The reaction H2S(g) → SH* + H* (dissociative adsorption) at the two atoms of one dimer (bare Si and bare Si) on otherwise H-covered Si(001)-2×1 (2.36 nm² cell) was studied in transition-state theory on rev-vdW-DF2//r2SCAN+rVV10 (remark: r2SCAN+rVV10 missed its lab check on barriers), where its log10 of the rate of crossing the barrier in s⁻¹ (from the gas at 1 Torr, per free site, 1000 °C) equals 4.5.
The etch step (*O)2SiF2 + HF(g) → (*O)SiF3 + *OH (HF breaking the Si-O back bond, with a neighbouring group of the surface as the proton's relay) on amorphous SiO2 with an OH coverage of 4.1 nm⁻² (one Si at the site coordinated before the step to F at 1.58 and 1.58 Å and O at 1.59 and 1.61 Å, 1.45 nm² simulation cell) was studied in transition-state theory on ωB97M-V//r2SCAN+rVV10 with a CCSD(T) cluster correction (remark: r2SCAN+rVV10 missed its lab check on barriers; one patch of a glass that a learned potential made; one site of one small amorphous model; the surface is metastable, as it has a lower form), where its log10 of the rate of crossing the barrier in s⁻¹ (from the gas at 1 Torr, per free site, 25 °C) equals -32.4, its log10 of the rate of crossing the barrier in s⁻¹ (from the gas at 1 Torr, per free site, 250 °C) equals -17.5, its log10 of the rate of crossing the barrier in s⁻¹ (from the gas at 1 Torr, per free site, 600 °C) equals -9.6, its log10 of the rate constant of crossing the barrier in s⁻¹ (from the adsorbed state, 25 °C) equals -30.6, its log10 of the rate constant of crossing the barrier in s⁻¹ (from the adsorbed state, 250 °C) equals -12.2 and its log10 of the rate constant of crossing the barrier in s⁻¹ (from the adsorbed state, 600 °C) equals -2.4.
The etch step (*N)2(*NH)Si(OH) + H2O(g) → (*N)(*NH)Si(OH)2 + *NH (H2O breaking the Si-N back bond (to *N)) on β-phase Si3N4 (0001) surface functionalized with OH at 6.0 groups/nm² and NH at 6.0 groups/nm² (cell area 1.50 nm²) was studied in transition-state theory on HSE06-D3(BJ)//r2SCAN+rVV10 with a ωB97M-V cluster correction (remark: r2SCAN+rVV10 missed its lab check on barriers; the surface is metastable, as it has a lower form), where its log10 of the rate of crossing the barrier in s⁻¹ (from the gas at 1 Torr, per free site, 25 °C) equals -23.8, its log10 of the rate of crossing the barrier in s⁻¹ (from the gas at 1 Torr, per free site, 250 °C) equals -12.9, its log10 of the rate of crossing the barrier in s⁻¹ (from the gas at 1 Torr, per free site, 600 °C) equals -7.0, its log10 of the rate constant of crossing the barrier in s⁻¹ (from the adsorbed state, 25 °C) equals -21.6, its log10 of the rate constant of crossing the barrier in s⁻¹ (from the adsorbed state, 250 °C) equals -7.1 and its log10 of the rate constant of crossing the barrier in s⁻¹ (from the adsorbed state, 600 °C) equals 0.6.
The reaction SiHCl3(g) → SiHCl2* + Cl* (dissociative adsorption) at two bonded surface atoms (bare Ge and bare Ge) on otherwise H-covered Si(110) (1.25 nm² cell) was studied in transition-state theory on r2SCAN+rVV10 (remark: this method missed its lab check on barriers), where its log10 of the rate of crossing the barrier in s⁻¹ (from the gas at 1 Torr, per free site, 400 °C) equals -0.1, its log10 of the rate of crossing the barrier in s⁻¹ (from the gas at 1 Torr, per free site, 600 °C) equals 0.2, its log10 of the rate of crossing the barrier in s⁻¹ (from the gas at 1 Torr, per free site, 800 °C) equals 0.4, its log10 of the rate of crossing the barrier in s⁻¹ (from the gas at 1 Torr, per free site, 1000 °C) equals 0.6, its log10 of the rate constant of crossing the barrier in s⁻¹ (from the adsorbed state, 400 °C) equals 8.5 and its log10 of the rate constant of crossing the barrier in s⁻¹ (from the adsorbed state, 600 °C) equals 9.2.
The etch step CH3F(g) → CH3 (on 1 Ge) + F (on 1 Ge) (CH3F breaking its C-F bond) on bare Ge(100) with tilted surface dimers in a p(2×2) arrangement (1.28 nm² supercell) was studied in transition-state theory on HSE06-D3(BJ)//r2SCAN+rVV10 (remark: not checked against measurements), where its log10 of the rate of crossing the barrier in s⁻¹ (from the gas at 1 Torr, per free site, 25 °C) equals -3.9, its log10 of the rate of crossing the barrier in s⁻¹ (from the gas at 1 Torr, per free site, 250 °C) equals -1.4, its log10 of the rate of crossing the barrier in s⁻¹ (from the gas at 1 Torr, per free site, 600 °C) equals 0.2, its log10 of the rate constant of crossing the barrier in s⁻¹ (from the adsorbed state, 25 °C) equals 1.3, its log10 of the rate constant of crossing the barrier in s⁻¹ (from the adsorbed state, 250 °C) equals 5.8 and its log10 of the rate constant of crossing the barrier in s⁻¹ (from the adsorbed state, 600 °C) equals 8.4.